Simulation summary

crystal, functional, remark, electronic reaction energy [eV], reaction free energy with each gas at 1 bar (200 °C) [eV], reaction free energy with each gas at 1 bar (300 °C) [eV], reaction free energy with each gas at 1 bar (400 °C) [eV]
the reaction MoO2Cl2(g) + CH3OH(g) → Mo(s) + CO2(g) + 2 HCl(g) + H2O(g), RPBE//rev-vdW-DF2, "this method missed its lab check, putting depositions too far uphill", 1.47, 0.15, -0.09, -0.33